1. a-InGaZnO4 (cooling rate 3 K/ps), O atom (neighbours Ga at 1.81 Å (which has 4 O), Ga at 1.82 Å (4 O), Zn at 2.01 Å (5 O)), pristine, quenched model 6, 1 eV broadening, energies calibrated against the measured ZnO peak: r2SCAN with half a core hole (remark: not checked against measurements; a learned potential made the glass) peak cross-section of the O K-edge absorption (1st of 2 peaks) 1.22 Mb, peak cross-section of the O K-edge absorption (2nd of 2 peaks) 0.64 Mb
2. gallium zinc oxide (amorphous, 5 Ga per 1 Zn), O atom (neighbours Ga at 1.82 Å (which has 4 O), Ga at 1.88 Å (4 O), Zn at 1.99 Å (4 O)), pristine, quenched model 3, 1 eV broadening, energies calibrated against the measured ZnO peak: r2SCAN with a full core hole (remark: not checked against measurements; a learned potential made the glass) peak cross-section of the O K-edge absorption (1st of 4 peaks) 1.28 Mb, peak cross-section of the O K-edge absorption (2nd of 4 peaks) 0.99 Mb, peak cross-section of the O K-edge absorption (3rd of 4 peaks) 0.50 Mb, peak cross-section of the O K-edge absorption (4th of 4 peaks) 0.43 Mb
3. indium zinc oxide (amorphous, 1 In per 2 Zn), O atom (neighbours Zn at 1.93 Å (which has 4 O), Zn at 1.97 Å (4 O), Zn at 1.97 Å (4 O), In at 2.20 Å (5 O); 2.74 Å from the defect) at an O vacancy (charge 0; the missing O was bonded to 2 In and 2 Zn; nearest metals Zn at 1.7 Å, In at 2.1 Å, In at 2.1 Å, Zn at 2.7 Å and Zn at 3.3 Å), 1 eV broadening, energies calibrated against the measured ZnO peak: r2SCAN with a full core hole (remark: not checked against measurements; a learned potential made the glass; it may ionize in a larger cell) peak cross-section of the O K-edge absorption (1st of 4 peaks) 0.85 Mb, peak cross-section of the O K-edge absorption (2nd of 4 peaks) 0.85 Mb, peak cross-section of the O K-edge absorption (3rd of 4 peaks) 0.39 Mb, peak cross-section of the O K-edge absorption (4th of 4 peaks) 0.40 Mb
4. gallium zinc oxide (amorphous, 1 Ga per 1 Zn), O atom (neighbours Ga at 1.83 Å (which has 4 O), Zn at 1.91 Å (4 O), Zn at 1.94 Å (3 O); 3.03 Å from the defect) at an O vacancy (charge 0; the missing O was bonded to 1 Ga and 2 Zn; nearest metals Ga at 1.5 Å, Zn at 1.6 Å, Zn at 1.8 Å, Zn at 2.9 Å and Zn at 3.8 Å), 1 eV broadening, energies calibrated against the measured ZnO peak: r2SCAN with a full core hole (remark: not checked against measurements; a learned potential made the glass) peak cross-section of the O K-edge absorption (the only peak) 0.97 Mb
5. amorphous In-Zn oxide (In:Zn = 2:1), O atom (neighbours In at 2.08 Å (which has 5 O), In at 2.15 Å (6 O), In at 2.19 Å (6 O), In at 2.23 Å (6 O)), defect-free, quenched sample 4, 1 eV broadening, energy scale calibrated to ZnO's measured peak: r2SCAN with half a core hole (remark: not checked against measurements; a learned potential made the glass) peak cross-section of the O K-edge absorption (1st of 2 peaks) 1.22 Mb, peak cross-section of the O K-edge absorption (2nd of 2 peaks) 0.88 Mb
6. amorphous In-Ga-Zn oxide (In:Ga:Zn = 2:3:1), O atom (of a hydroxyl; neighbours In at 2.20 Å (which has 6 O), In at 2.24 Å (5 O), In at 2.26 Å (5 O); H at 0.980 Å; 0.98 Å from the defect) at interstitial H (charge +1; as a hydroxyl; nearest metals Zn at 2.5 Å, Ga at 2.6 Å, In at 2.6 Å, In at 2.7 Å and In at 2.7 Å), 1 eV broadening, energy scale calibrated to ZnO's measured peak: LAK with a full core hole on r2SCAN geometries (remark: not checked against measurements; a learned potential made the glass) peak cross-section of the O K-edge absorption (1st of 2 peaks) 1.08 Mb, peak cross-section of the O K-edge absorption (2nd of 2 peaks) 1.31 Mb
7. amorphous In-Ga-Zn oxide (In:Ga:Zn = 1:4:1), O atom (neighbours Ga at 1.82 Å (which has 4 O), Zn at 2.00 Å (4 O), In at 2.18 Å (6 O)), defect-free, quenched sample 5, 1 eV broadening, energy scale calibrated to ZnO's measured peak: r2SCAN with a full core hole (remark: not checked against measurements; a learned potential made the glass) peak cross-section of the O K-edge absorption (1st of 3 peaks) 0.97 Mb, peak cross-section of the O K-edge absorption (2nd of 3 peaks) 1.00 Mb, peak cross-section of the O K-edge absorption (3rd of 3 peaks) 0.46 Mb
8. amorphous multicomponent oxide with In, Ga and Zn cations in a mole ratio of 10:1:1, O atom (neighbours In at 2.07 Å (which has 5 O), In at 2.07 Å (5 O), In at 2.15 Å (6 O)), defect-free quenched model 6 in its rearranged, lower-energy state, convolved with a 1 eV broadening function, energy axis calibrated on the observed ZnO peak: r2SCAN with half a core hole (remark: not checked against measurements; a learned potential made the glass) peak cross-section of the O K-edge absorption (1st of 3 peaks) 1.09 Mb, peak cross-section of the O K-edge absorption (2nd of 3 peaks) 0.72 Mb, peak cross-section of the O K-edge absorption (3rd of 3 peaks) 0.84 Mb
9. amorphous multicomponent oxide with In, Ga and Zn cations in a mole ratio of 3:1:2, O atom (neighbours Zn at 1.95 Å (which has 4 O), In at 2.05 Å (5 O), In at 2.06 Å (6 O)), pristine, quenched model 7, 1 eV broadening, energies calibrated against the measured ZnO peak: LAK with a full core hole on r2SCAN geometries (remark: not checked against measurements; a learned potential made the glass) peak cross-section of the O K-edge absorption (1st of 2 peaks) 0.90 Mb, peak cross-section of the O K-edge absorption (2nd of 2 peaks) 0.88 Mb
10. indium zinc oxide (amorphous, 5 In per 1 Zn), O atom (neighbours In at 2.11 Å (which has 4 O), In at 2.15 Å (6 O), In at 2.18 Å (5 O), In at 2.38 Å (6 O)), pristine, quenched model 1, 1 eV broadening, energies calibrated against the measured ZnO peak: r2SCAN with half a core hole (remark: not checked against measurements; a learned potential made the glass) peak cross-section of the O K-edge absorption (1st of 3 peaks) 1.26 Mb, peak cross-section of the O K-edge absorption (2nd of 3 peaks) 1.05 Mb, peak cross-section of the O K-edge absorption (3rd of 3 peaks) 0.52 Mb
11. amorphous multicomponent oxide with In, Ga and Zn cations in a mole ratio of 3:2:1, O atom (neighbours In at 2.09 Å (which has 5 O), In at 2.09 Å (5 O), Zn at 2.17 Å (5 O), In at 2.39 Å (7 O)), pristine, quenched model 6, 1 eV broadening, energies calibrated against the measured ZnO peak: r2SCAN with a full core hole (remark: not checked against measurements; a learned potential made the glass) peak cross-section of the O K-edge absorption (1st of 5 peaks) 1.09 Mb, peak cross-section of the O K-edge absorption (2nd of 5 peaks) 0.79 Mb, peak cross-section of the O K-edge absorption (3rd of 5 peaks) 0.51 Mb, peak cross-section of the O K-edge absorption (4th of 5 peaks) 0.52 Mb, peak cross-section of the O K-edge absorption (5th of 5 peaks) 0.47 Mb
12. amorphous multicomponent oxide with In, Ga and Zn cations in a mole ratio of 5:1:6, O atom (neighbours Zn at 1.96 Å (which has 4 O), In at 2.13 Å (5 O), In at 2.17 Å (6 O), In at 2.22 Å (5 O)), pristine, quenched model 7, 1 eV broadening, energies calibrated against the measured ZnO peak: r2SCAN with half a core hole (remark: not checked against measurements; a learned potential made the glass) peak cross-section of the O K-edge absorption (1st of 3 peaks) 1.27 Mb, peak cross-section of the O K-edge absorption (2nd of 3 peaks) 0.75 Mb, peak cross-section of the O K-edge absorption (3rd of 3 peaks) 0.71 Mb
13. indium zinc oxide (amorphous, 1 In per 5 Zn), O atom (neighbours Zn at 1.86 Å (which has 3 O), Zn at 1.95 Å (4 O), Zn at 2.14 Å (4 O), In at 2.17 Å (5 O); 2.46 Å from the defect) at an O vacancy (charge +2; the missing O was bonded to 1 In and 3 Zn; nearest metals Zn at 2.0 Å, Zn at 2.2 Å, Zn at 2.5 Å, In at 2.6 Å and In at 3.3 Å), 1 eV broadening, energies calibrated against the measured ZnO peak: LAK with a full core hole on r2SCAN geometries (remark: not checked against measurements; a learned potential made the glass) peak cross-section of the O K-edge absorption (1st of 3 peaks) 0.75 Mb, peak cross-section of the O K-edge absorption (2nd of 3 peaks) 0.84 Mb, peak cross-section of the O K-edge absorption (3rd of 3 peaks) 0.85 Mb
14. indium gallium oxide (amorphous, 2 In per 1 Ga), O atom (neighbours Ga at 1.82 Å (which has 4 O), In at 2.07 Å (6 O), In at 2.19 Å (5 O)), defect-free quenched model 4 in its rearranged, lower-energy state, convolved with a 1 eV broadening function, energy axis calibrated on the observed ZnO peak: r2SCAN with a full core hole (remark: not checked against measurements; a learned potential made the glass) peak cross-section of the O K-edge absorption (1st of 4 peaks) 1.24 Mb, peak cross-section of the O K-edge absorption (2nd of 4 peaks) 0.74 Mb, peak cross-section of the O K-edge absorption (3rd of 4 peaks) 0.74 Mb, peak cross-section of the O K-edge absorption (4th of 4 peaks) 0.46 Mb
15. amorphous multicomponent oxide with In, Ga and Zn cations in a mole ratio of 2:1:3, O atom (neighbours Zn at 1.96 Å (which has 4 O), Zn at 1.98 Å (4 O), In at 2.08 Å (5 O), In at 2.51 Å (6 O)), pristine, quenched model 2, 1 eV broadening, energies calibrated against the measured ZnO peak: r2SCAN with half a core hole (remark: not checked against measurements; a learned potential made the glass) peak cross-section of the O K-edge absorption (1st of 4 peaks) 0.94 Mb, peak cross-section of the O K-edge absorption (2nd of 4 peaks) 0.78 Mb, peak cross-section of the O K-edge absorption (3rd of 4 peaks) 1.03 Mb, peak cross-section of the O K-edge absorption (4th of 4 peaks) 0.44 Mb
16. amorphous In-Ga oxide (In:Ga = 1:2), O atom (neighbours Ga at 1.86 Å (which has 4 O), Ga at 1.87 Å (5 O), Ga at 1.91 Å (4 O); 3.06 Å from the defect) at an O vacancy (charge +2; the missing O was bonded to 2 Ga; nearest metals Ga at 1.9 Å, Ga at 2.7 Å, Ga at 2.8 Å, In at 2.8 Å and Ga at 3.1 Å), 1 eV broadening, energy scale calibrated to ZnO's measured peak: r2SCAN with a full core hole (remark: not checked against measurements; a learned potential made the glass) peak cross-section of the O K-edge absorption (1st of 2 peaks) 1.26 Mb, peak cross-section of the O K-edge absorption (2nd of 2 peaks) 0.87 Mb